Nb4AlC3 in P6_3/mmc, +2.4% shear strain between [1-100] and [11-20]
functional: DFT (PBE)
mean distance to the nearest neighbour: 2.274 Å
shortest distance from C to its first shell of neighbours: 2.153 Å
longest distance from C to its first shell of neighbours: 2.265 Å